r2SCAN+U predicts that monoclinic YMnW2O8 (space group P2, monoclinic) has a V/N of 11.9 Å3/atom.
DFT-r2SCAN predicts that Bi2FeGaO6 (space group P1) has a largest atom-resolved magnetic moment of 3.65 μ_B, a magnetic polarization J of 0.00 T and a lowest energy among non-FM spin configurations, referenced to FM of -105 meV per magnetic atom.
DFT-r2SCAN predicts that rhombohedral Hf5CON3 (space group R3m, rhombohedral) (NSP calculation) has a ρ of 13.54 g cm⁻³, a cohesive energy of 7.48 eV atom⁻¹ and a N(E_F) of 0.321 per eV per atom.
DFT-r2SCAN predicts that the (10-14) surface of CaTiAs2 (space group R-3m) has a surface energy γ of 0.56 J m-2.
DFT-r2SCAN gives orthorhombic SrThO3 (space group Pnma, orthorhombic) a ρ of 7.19 g cm⁻³, a ΔE vs. competing phases of 76 meV per atom and a cohesive energy of 6.88 eV atom⁻¹. Measurements on it find a density of 7.07 g/cm³ (orthorhombic perovskite, theoretical density).
DFT-HSE06 predicts that triclinic Ga27As26N (space group P1, triclinic) has a calculated VBM–CBM gap of 1.01 eV.
DFT-HSE06 predicts that orthorhombic SrHf4N6 (space group Cmcm, orthorhombic) has a calculated minimum direct band gap of 1.39 eV.
G0W0 from r2SCAN (with r2SCAN's spin-orbit coupling added) predicts that monoclinic AgCd2InSe2S2 (space group Cm, monoclinic) has a calculated smallest direct gap from G0W0 with spin-orbit coupling of 1.10 eV and a calculated energy difference between the lowest direct and fundamental quasiparticle gaps (G₀W₀ including spin–orbit coupling) of 0.00 eV.
HSE06, as a correction to r2SCAN+rVV10 predicts that a (1 0 0)-oriented tetragonal ordered In0.5Al0.5Sb surface (space group P-4m2, tetragonal) has a HSE06 ionization potential of 4.95 eV and an EA (HSE06, most stable surface) of 3.57 eV.
DFT-r2SCAN predicts that a (0 1 0)-oriented orthorhombic SrCu4Si surface (space group Cmmm, orthorhombic) (remark: on the SrSi side of (010), N next to Sr, H to Si and Sr) has an energy barrier for NH3 dissociation from the molecularly adsorbed state (r²SCAN) of 0.87 eV, a DFT-r2SCAN reaction barrier for NH3 dissociation starting from the free molecule and clean surface of 0.19 eV and a transition-state energy E_TS for dissociative adsorption of NH3 (r²SCAN) of 0.185 eV.
DFT-r2SCAN predicts that orthorhombic CaPdSn2 (space group Cmcm, orthorhombic) has a lowest formation energy of an A_B + B_A antisite defect pair of 1.39 eV.
DFT-r2SCAN gives tetragonal Y2NiIn8 (space group P4/mmm, tetragonal) a calculated VBM–CBM gap of 0.00 eV.